Crystal; Symmetry; Case; Functional; Remark; Result
Ta2NS; Amm2, #38; +1.2% uniaxial strain along [010]; DFT-PBEsol; -; "longest N–X distance (X = first-shell neighbor) 2.290 Å; mean strain normal to the load axis -0.310 %"
BN; Fmm2, #42; -2.4% biaxial strain in the (010) plane; rev-vdW-DF2; -; "longest N–X distance (X = first-shell neighbor) 1.415 Å; lattice strain Δd/d_0 of the (010) planes -0.251 %"
InGaNAs; Pmm2, #25; -3% biaxial strain in the (100) plane; DFT-PBEsol; -; "longest N–X distance (X = first-shell neighbor) 2.189 Å; lattice strain Δd/d_0 of the (100) planes 3.751 %"
scandium indium aluminum nitride Sc2InAlN4; P2/m, #10; -1% biaxial strain in the (010) plane; DFT-PBE; -; "longest N–X distance (X = first-shell neighbor) 2.302 Å; lattice strain Δd/d_0 of the (010) planes 0.543 %"
LiMn2N2F2; Cm, #8; -0.5% biaxial strain in the (001) plane; DFT-PBE; not the ground state; "longest N–X distance (X = first-shell neighbor) 2.099 Å; lattice strain Δd/d_0 of the (001) planes 0.305 %"
InGa3N4; Amm2; -; DFT-PBE; -; longest N–X distance (X = first-shell neighbor) 2.138 Å
GeSi5N8; Pm; -0.8% biaxial strain in the (001) plane; DFT-PBE; -; longest N–X distance (X = first-shell neighbor) 1.841 Å
Mg2SnGeN4; Pc; +2% biaxial strain in the (001) plane; DFT-PBEsol; -; "longest N–X distance (X = first-shell neighbor) 2.134 Å; lattice strain Δd/d_0 of the (001) planes -1.529 %"
ScBN2; Cm; +2.4% biaxial strain in the (100) plane; DFT-PBEsol; -; "longest N–X distance (X = first-shell neighbor) 2.371 Å; lattice strain Δd/d_0 of the (100) planes -1.391 %"
gamma-P3N5; -; -1.2% uniaxial strain along [001]; DFT-PBEsol; -; "longest N–X distance (X = first-shell neighbor) 1.747 Å; mean strain normal to the load axis 0.086 %"
GeSiN2O; Cm, #8; +1% biaxial strain in the (001) plane; DFT-PBEsol; -; "longest N–X distance (X = first-shell neighbor) 1.839 Å; lattice strain Δd/d_0 of the (001) planes -0.272 %"
hafnium zirconium titanium nitride HfZrTiN3; Imm2, #44; +0.75% uniaxial strain along [100]; DFT-PBEsol; -; "longest N–X distance (X = first-shell neighbor) 2.284 Å; mean strain normal to the load axis -0.194 %"
Ti2HfCN2; Immm, #71; -0.8% biaxial strain in the (100) plane; DFT-PBEsol; -; "longest N–X distance (X = first-shell neighbor) 2.188 Å; lattice strain Δd/d_0 of the (100) planes 0.457 %"
SnGe3Si2N8; Pm; +1% biaxial strain in the (001) plane; DFT-PBEsol; -; "longest N–X distance (X = first-shell neighbor) 2.011 Å; lattice strain Δd/d_0 of the (001) planes -0.748 %"
Ti2N2O; Cmc21; -1% biaxial strain in the (100) plane; DFT-r2SCAN; -; longest N–X distance (X = first-shell neighbor) 1.917 Å
ordered Sc0.75In0.25N; C2/m, #12; -3% biaxial strain in the (001) plane; DFT-PBE; -; "longest N–X distance (X = first-shell neighbor) 2.392 Å; lattice strain Δd/d_0 of the (001) planes 2.068 %"